{"compound": "Sr2AgCuSe2F2", "space_group": "#115", "method": "DFT-HSE06", "ε_inf": 4.93, "n": 2.22, "optical anisotropy Δn": 0.283, "sub-gap reflectivity R": 0.144, "electronic polarizability α_e [Å³ per formula unit]": 20.8}
{"compound": "MgSc2MoO6", "space_group": "P1", "method": "r²SCAN+U and HSE06", "ε_inf": 4.32, "ionic permittivity": 11.7, "n": 2.08, "optical anisotropy Δn": 0.096, "sub-gap reflectivity R": 0.123, "electronic polarizability α_e [Å³ per formula unit]": 14.2}
{"compound": "BaBi2F12", "space_group": "#1", "method": "r²SCAN and r²SCAN+rVV10", "ε_inf": 2.42, "ionic permittivity": 4.74, "n": 1.56, "optical anisotropy Δn": 0.028, "sub-gap reflectivity R": 0.047, "electronic polarizability α_e [Å³ per formula unit]": 17.7}
{"compound": "La2SnO5", "space_group": "#55", "method": "DFT-r2SCAN", "ε_inf": 4.76, "ionic permittivity": 16.6, "n": 2.18, "optical anisotropy Δn": 0.125, "sub-gap reflectivity R": 0.138, "electronic polarizability α_e [Å³ per formula unit]": 14.5}